When TiPtTe4 (space group No. 10) (P = 6 GPa) is calculated with vdW-DF2, the calculated energy gap is 0.00 eV.